| Crystal | Space group | Case | Functional | Remark | Result |
|---|---|---|---|---|---|
| orthorhombic NbCu₃Se₂S₂ | #35 | Hᵢ defect | HSE | further charges may be stable | (−/+) transition level above the valence band 1.36 eV; (−/+) transition level below the conduction band 0.95 eV |
| baddeleyite-type HfO₂ | - | Lu_Hf-Fᵢ complex | HSE | Lu_Hf–F_i(0) can rearrange into a lower defect; the host may rearrange around Lu_Hf–F_i(0); the host may rearrange around Lu_Hf–F_i(-1); Lu_Hf–F_i can rearrange into a lower defect | (−/0) acceptor level above the valence band 0.85 eV; (−/0) acceptor level below the conduction band 4.84 eV |
| orthorhombic CdMg₂S₃ | #43 | v_S defect, site 16b at 0.01 0.08 0.88 | r²SCAN with HSE06 band edges | further charges may be stable | (0/2+) transition level above the valence band 1.75 eV; (0/2+) transition level below the conduction band 1.82 eV |
| monoclinic Na₃BP₂ | #14 | Naᵢ defect | DD-RSH-CAM | further charges may be stable | (0/+) donor level above the valence band 2.73 eV; (0/+) donor level below the conduction band 0.54 eV |